DFT results

We ran r2SCAN meta-GGA on Al₃NiCoRu (P4mm) (+1% biaxial strain in the (001) plane) and found that its out-of-plane strain normal to (001) is -0.690 %. When Be₂STe (I4̄2d) (+3.6% biaxial strain in the (001) plane) is calculated with r2SCAN meta-GGA, the out-of-plane strain normal to (001) is -2.896 %.